Calculated properties

Q: What does PBEsol ΔSCF on r2SCAN+rVV10 geometries give for a surface Cu atom (bonded to 2 H and 7 Cu; 0.2 Å above the adsorbate-free surface's top heavy atom) beside the adsorbed product of the step H2 → H* + H* (H2 dissociates at a bond to H) on bare Cu(110) (coverage 0.93 per nm²) (remark: the product may have lower forms)?
A: The core-level Cu 2p3/2 binding energy (from the Fermi level, calibrated to one measured line) is 932.72 eV and the core-level Cu 2p3/2 binding-energy shift (relative to the substrate's own line) is -0.09 eV.

Task: estimate the ωB97M-V/SMD//B3LYP-D4 result for the first transition structure for scission of the Ti-O bond of Ti(OH)3-OTi(OH)3, a molecular model of TiO2, by the F⁻ ion in water (4 further explicit waters, etchant at 1 mol/L, a path on which the metal first binds the new group; at this point: Ti-F forms).
Answer: Ti-O Wiberg bond order (bond to the leaving group) 1.07, intrinsic atomic orbital charge on the central Ti 1.48 e, intrinsic atomic orbital charge on the leaving O -0.76 e and Ti-F Wiberg bond order (forming bond) 0.08

Task: estimate the HSE06 on r2SCAN geometries result for an In atom (bonded to 6 O; 2.51 Å from the defect) at an O vacancy with one H 4.1 Å away (charge -1; as H on metal; the missing O was bonded to 2 In and 2 Zn; the metals nearest to the vacant site are Zn at 1.6 Å, In at 1.8 Å, In at 2.5 Å, In at 3.1 Å and Zn at 3.3 Å) in amorphous In-Zn mixed oxide with a molar In-to-Zn ratio of 1:1 (remark: such values missed their lab check, which had only other elements; a learned potential made the glass; metals trap two of the electrons, and in HSE06 such forms are almost never as stable as charge +1).
Answer: quadrupole coupling C_Q of ¹¹⁵In 126 MHz

Task: estimate the B2GP-PLYP-D3(BJ)//ωB97X-D3(BJ) result for electron-impact cracking of Cr(CO)4(PH3) gas to Cr(CO)3(PH3)⁺ + CO + 2e⁻ (remark: not checked against measurements; a ground state's spin is unsure).
Answer: thermochemical threshold energy at 0 K 9.21 eV

Task: estimate the r2SCAN+rVV10 result for a perovskite BaTiO3/BaSnO3 (110) superlattice (2 and 2 cation planes in turn, stress-free, space group Pma2, pseudocubic axes a ≤ b) (remark: not checked against measurements; the cell is polar, so this may be a frozen ferroelectric's response).
Answer: ionic polarization from formal charges 12.2 μC/cm²

Q: What does r2SCAN with half a core hole give for an O atom (of a hydroxyl; neighbours Ga at 1.88 Å (which has 5 O), Zn at 1.96 Å (4 O); H at 1.002 Å; 1.0 Å from the defect) at interstitial H (charge +1; as a hydroxyl; nearest metals Zn at 2.3 Å, Ga at 2.3 Å, Zn at 2.8 Å, Ga at 2.9 Å and Ga at 3.0 Å) in In-Ga-Zn oxide (amorphous, 1:3:2 metal atomic ratio) (remark: such values missed their lab check; a learned potential made the glass; includes a lasting rearrangement of the glass)?
A: The shift of the onset of the O K-edge absorption (relative to the same atom without the defect) is 1.44 eV and the shift of the centroid of the O K-edge absorption (relative to the same atom without the defect) is 1.15 eV.

Q: What does r2SCAN meta-GGA give for a complex of one oxygen vacancy and 2 hydrogen atoms near the interface of Al2O3 on In0.5Ga0.5As(110) (0.3 Å deep in amorphous Al2O3, taking interface 1, its contact with the top (110) face of In0.5Ga0.5As, as the origin) (remark: one site in one model; includes a wider rearrangement of the stack; not checked against measurements)?
A: The passivation reaction energy (negative if exothermic) exchanging atoms with H2 molecules (Fermi level at mid-gap of In0.5Ga0.5As) is 0.22 eV.

Q: What does TASK give for a V_O+NH defect near the interface of a HfO2 layer on Si(001) (0.3 Å deep in a-HfO2 from interface 1 (top (001) surface of Si)) (remark: one site in one model; one charge is only metastable; the passivant doesn't stay bonded at the defect; the same calculation in HSE06 missed its lab check)?
A: The transition level above valence band of Si (0/-2) is 1.28 eV.

Task: estimate the r2SCAN+rVV10//rev-vdW-DF2 result for the loss of one H atom from adsorbed NH3 to the Ir(111) surface, leaving NH2* and H*, at a CH2CHCH2 precoverage of 1.9 per nm² (simulation cell of 1.03 nm² in the surface plane) (remark: the same calculation in rev-vdW-DF2 missed its lab check on clean surfaces' barriers; any barrier to entering the layer is left out).
Answer: energy of the transition state relative to the gas-phase reactant 0.15 eV

Q: What does G₀W₀@r2SCAN + r2SCAN relaxation energies give for a Pt_Sc center in Al7 N8 Sc1 (No. 8) (ordered alloy) (remark: spin-orbit coupling matters here, and is left out; less sure for a partly filled d or f shell; an unsure finite-size correction; the host's gap may be too narrow; not converged with the cell's size; not checked against measurements)?
A: The transition level above valence band (-2/-3) is 4.55 eV.

Q: What does HSE06 ΔSCF on r2SCAN geometries give for Zr on Ga's site in zinc-blende GaP (F-43m) (charge +1, atom: Ga with 4 P at 2.35 to 2.38 Å, 3.9 Å from the defect) (remark: such values missed their lab check, which had only other elements; one k-point can split like atoms by about 0.3 eV)?
A: The core-level Ga 2p binding-energy shift (relative to the perfect crystal) is 0.34 eV.

Task: estimate the r2SCAN+rVV10 result for one Zr atom on a free-standing octahedral (1T) HfSe2 monolayer missing one Se atom from the upper face and a nearest Se atom from the lower face (adsorption configuration, supercell of 46 atoms excluding the adatom) (remark: the spin state depends on the k-mesh).
Answer: highest filled level relative to the vacuum (on the atom's side) -4.57 eV and lowest empty level relative to the vacuum (on the atom's side) -4.41 eV

Task: estimate the r2SCAN+rVV10 result for the band of the rock of NH2 bonded to Si (one mode per cell) at the reacting site after the step N-H* + N-HfCl3* → (N)2HfCl2* + HCl (earlier: HfCl4 binds at N-H and loses Cl as HCl) on β-Si3N4(0001) with 6.0 NH2 and 6.0 NH per nm² (1.5 nm² cell) (remark: not checked against measurements; the product may have lower forms).
Answer: infrared intensity (per cell, field normal to the surface) 0.1 km/mol

Q: What does harmonic transition-state theory on RPBE//rev-vdW-DF2 give for bond scission in HCHO* yielding HCO* + H* on Si-terminated HfSi(210) (axes chosen so that b < c < a)?
A: The log10 of the forward rate constant in s⁻¹ (200 °C) is 5.6, the log10 of the forward rate constant in s⁻¹ (300 °C) is 7.0, the log10 of the forward rate constant in s⁻¹ (400 °C) is 8.0, the log10 of the backward rate constant in s⁻¹ (300 °C, per site at unit coverages) is 8.8 and the log10 of the reaction probability per collision from the gas (300 °C) is -0.4.

Task: estimate the PBEsol at r2SCAN's lattice result for the Cl_C-P_C complex in 4H-SiC (4H polytype, charge 0, Cs symmetry, local vibrational mode: the 2nd highest of 3, in a phonon gap) (remark: its lab check passed, but had no case like this).
Answer: harmonic wavenumber 647 cm-1

Q: What does ωB97M-V with measured sublimation enthalpies and rev-vdW-DF2's formation energy of the solid give for the reaction Ni(iPr-amd)2(g) + 3 Al(C2H5)3(g) → NiAl(s) + 2 Al(iPr-amd)(C2H5)2(g) + 5 C2H4(g) + 5/2 H2(g) (iPr-amd: N,N'-diisopropylacetamidinate) (remark: this method missed its lab check)?
A: The reaction enthalpy at 298 K is -1.82 eV.